Simulation summary

rev-vdW-DF2 run on a-HfO2 terminated by OH at an areal density of 6.7 nm⁻², band of the O-H stretch of hydrogen-bonded OH bonded to two Hf (the lower in wavenumber of 2 such; one mode per cell) at the reacting site after the step O-HfCl3* + H2O → O-HfCl2(OH)* + HCl (earlier: HfCl4 binds at O-H and loses Cl as HCl), A_cell = 1.2 nm² (remark: such values missed their lab check in r2SCAN+rVV10; one small patch, and a learned potential made the glass; the product may have lower forms) finished: harmonic wavenumber = 2503 cm-1
harmonic transition-state theory on r2SCAN+rVV10//rev-vdW-DF2 run on dissociation of SiF2I2* into SiFI2* and F* on the Si-terminated HfSi(210) surface (lattice parameters b < c < a) (remark: the same calculation in rev-vdW-DF2 missed its lab check on barriers; it probably has a faster way to split) finished: log10 of the backward rate constant in s⁻¹ (300 °C, per site at unit coverages) = -3.3, log10 of the reaction probability per collision from the gas (300 °C) = 0.0
CCSD(T)//ωB97X-D3(BJ) run on gas-phase ion-pair formation e⁻ + SbMe2(tBu) → SbMe(tBu)⁺ + CH3⁻ + e⁻ (remark: not checked against measurements) finished: thermochemical threshold energy at 0 K = 9.69 eV
ωB97X-D3(BJ) run on product complex of the gas-phase ligand exchange Ru(Me-amd)2(CO)2 + SiH2I2 → Ru(Me-amd)I(CO)2 + SiH2IN(C(CH3)(NCH3))(CH3), singlet; Me-amd: N,N'-dimethylacetamidinate finished: Ru-N distance (bond that the reaction breaks) = 4.40 Å, Ru-N Mayer bond order (bond that the reaction breaks) = 0.00, Si-I distance (bond that the reaction breaks) = 3.59 Å, Si-I Mayer bond order (bond that the reaction breaks) = 0.07, Ru-I distance (bond that the reaction forms) = 2.69 Å, Ru-I Mayer bond order (bond that the reaction forms) = 0.80
rev-vdW-DF2//r2SCAN+rVV10 run on α-cristobalite SiO2(101) with 4.9 single silanols per nm², reaction O-SiH3* + OH → O-SiH2(OH)* + H (ligand's substitution by a radical; following O-H* + SiH3(NiPr2) → O-SiH3* + HNiPr2; the grafted Si is bonded to one O of the surface), 1.63 nm² cell (remark: not checked against measurements; no saddle was found) finished: overall barrier (largest rise from any state to a later one, desorption included) = 0.09 eV
PBEsol on r2SCAN geometries run on C1 N1 Ti2 [I4_1/amd], Sn_i defect, alloy with an ordered atomic arrangement (remark: not checked against measurements; it pushes an atom of N off its site) finished: solution energy (against bulk Sn) = 12.27 eV
HSE06 on r2SCAN+rVV10 geometries run on wurtzite GaN doped with Mg on 18.8% of cation sites and charge-compensated by vacancies on 6.25% of the N sites, no applied stress, one quasirandom Ga39Mg9N45 supercell, lowest-energy route found for polarity inversion of 48 f.u., path unconstrained (remark: not checked against measurements) finished: switching barrier = 73.6 meV per formula unit
r2SCAN+rVV10//rev-vdW-DF2 run on the reaction CH3CH(CH)NCHCNC(CH3)CH3* → CH3C(CH3)NCCHN* + CH3CHCH* on Co/Si-terminated CoSi2(110) (remark: not checked against measurements) finished: reaction energy (each species adsorbed separately) = -0.42 eV